Simulation summary

Ni3Te2 in P21/m, (010) surface plane, 3.8 Å film; r2SCAN meta-GGA; mean density of states in a window of roughly ±0.2 eV centred on EF 0.758 states/eV per atom